DFT results

compound, case, method, result
clean Si(001) 2×1, "reaction BH3(g) → BH2* + H* (dissociative adsorption; BH2 goes to the Si atom and H to the P atom) at the two atoms of one dimer (bare Si and bare P), lateral cell area of 2.36 nm²", r2SCAN+rVV10, d(B–Si) at the TS (bond formed) 2.10 angstrom; d(H–P) at the TS (bond formed) 2.07 angstrom; TS bond length of the B–H bond that is cleaved 1.24 angstrom; lower bound on the imaginary mode frequency at the first-order saddle point 563 cm-1
chlorine-terminated Si(001)-2×1 surface, "reaction BH3(g) + Cl* → BH2* + HCl(g) (exchange with a surface group; the two bonds swap partners) at a surface Si atom, lateral cell size 2.36 nm²", r2SCAN+rVV10, TS bond length of the new B-Si bond 2.18 angstrom; TS bond length of the new H-Cl bond 1.71 angstrom; TS bond length of the scissile B-H bond 1.52 angstrom; TS bond length of the scissile Si-Cl bond 2.87 angstrom; saddle-point imaginary-mode frequency (lower bound) 880 cm-1
"clean Si(001)-(2×1) with one top-layer Ga neighbour that is not bonded to the reaction site, at the nearest like site", "reaction BH3(g) → BH2* + H* (dissociative adsorption) at the two atoms of one dimer (bare Si and bare Si), lateral cell area of 2.36 nm²", r2SCAN+rVV10, d(B–Si) at the TS (bond formed) 1.97 angstrom; d(H–Si) at the TS (bond formed) 1.52 angstrom; TS bond length of the B–H bond that is cleaved 1.91 angstrom; lower bound on the imaginary mode frequency at the first-order saddle point 295 cm-1